DFT results

PBEsol ΔSCF on HSE06 geometries predicts that a Si atom (bonded to 4 O at 1.60 to 1.62 Å; 6.1 Å into the amorphous SiO2 from the interface) in a stack of structural model 4 of SiO₂ on (001)-oriented Si (remark: atoms' shifts narrowly missed their lab check; one small model of the interface; the frozen core made Si's shifts 12% too large in test molecules; includes this model's interface dipole) has a Si 2p binding energy shift relative to the average inside the Si layer of 3.97 eV, a Si 2p XPS shift (initial-state part, referenced to the average peak position inside the Si) of 1.58 eV and a screening contribution to the Si 2p binding energy shift relative to the average in the interior of the Si layer of 2.39 eV. r2SCAN ΔSCF on HSE06 geometries predicts that a Si atom (bonded to 1 O at 1.64 Å and 3 C at 1.85 to 1.91 Å; 1.8 Å from the defect's centre; 0.1 Å into the 4H-SiC from the interface) at a C dangling bond (backed by three Si) (charge 0; spin moment 1 μB; 0.4 Å into the 4H-SiC from the interface) in a stack of 4H-SiC(1-100) with an overlayer of SiO₂ (remark: atoms' shifts narrowly missed their lab check; one small model of the interface; the mean of any spin-split line; the frozen core made Si's shifts 12% too large in test molecules) has a Si 2p BE shift vs. the same atom without the defect of -0.08 eV.